Calculated properties

We ran TM on ordered ScSi0.5Ge0.5Se3 [R3] and found that its calculated direct gap Eg,dir is 1.376 eV.

When Ru2Pt3Ag [P4/mmm] is calculated with HSE06, the bulk modulus K is 236 GPa.